Calculations on WSe2: monolayer WSe2 with 1 Au, 1 F and 2 W added, and 3 Se removed, structure c1a727 with r2SCAN yield a ΔE vs. initial structure of -0.63 eV.
Calculations on Si: silicon with 1 Ge and 1 P added, and 3 Si removed, in charge state −2, structure d31964 with PBEsol yield a ΔE vs. initial structure of -0.72 eV.
Calculations on In2O3: In2O3 with 1 F and 2 H added, structure 3045c4 with PBEsol yield a ΔE vs. initial structure of -0.22 eV.
With PBEsol, we obtain for WS2: monolayer WS2 with 4 O added and 1 S removed, structure ff47da a ΔE vs. initial structure of -0.84 eV.
With r2SCAN, we obtain for defect configuration 04679a of polar orthorhombic HfO2 in charge state −2, formed by introducing 1 lanthanum and 1 zirconium atoms and removing 2 hafnium and 1 oxygen atoms a ΔE vs. initial structure of -0.46 eV.
Calculations on SiC: 4H-SiC with 2 Al and 1 C added, and 3 Si removed, in charge state −2, structure 6a46aa with PBEsol yield a ΔE vs. initial structure of -0.07 eV.
With PBEsol, we obtain for MoS2: monolayer MoS2 with 2 Mo and 1 Pd added, structure 6117d0 a ΔE vs. initial structure of 0.47 eV.
With PBEsol, we obtain for Ru: the Ru(0001) surface with 1 B and 2 C added, structure 238d8f a ΔE vs. initial structure of 0.09 eV.
Calculations on Al2O3: α-Al2O3 with 1 C and 2 H added, structure 1d39ac with PBEsol yield a ΔE vs. initial structure of -6.99 eV.
Calculations on Ge: germanium with 1 B, 1 C and 1 H added, and 2 Ge removed, structure 87a37b with PBEsol yield a ΔE vs. initial structure of -0.42 eV.
Calculations on Cu: the Cu(111) surface with 3 O and 3 H added, structure 906ac7 with PBEsol yield a ΔE vs. initial structure of -0.42 eV.
With r2SCAN, we obtain for ZrO2: monoclinic ZrO2 with 1 N, 1 Ti and 1 H added, and 1 Zr removed, in charge state −2, structure cc2f33 a ΔE vs. initial structure of -2.70 eV.
With r2SCAN, we obtain for InP: the InP(110) surface with 2 O and 2 H added, and 3 In removed, structure 99c928 a ΔE vs. initial structure of -3.38 eV.
Calculations on MoSe2: monolayer MoSe2 with 1 F, 2 Mo, 1 O and 2 H added, structure 701e43 with PBEsol yield a ΔE vs. initial structure of -0.85 eV.
Calculations on SiO2: α-quartz with 3 O added, in charge state −2, structure ab2abc with PBEsol yield a ΔE vs. initial structure of -0.30 eV.
Calculations on GaN: the GaN(10−10) surface with 4 Mg added and 3 Ga removed, structure a82266 with PBEsol yield a ΔE vs. initial structure of -1.17 eV.
Calculations on AlN: AlN with 2 C and 1 H added, structure 9e9402 with PBEsol yield a ΔE vs. initial structure of -0.22 eV.